At the r2SCAN level, an Rh atom dissolved interstitially in amorphous SrTiO$_{3}$ (total cell charge +2, mean over cells of the lowest-energy site) (remark: a learned potential made the glass) shows a net Bader charge of Rh of 0.88 e and a net spin magnetization of 1 μB.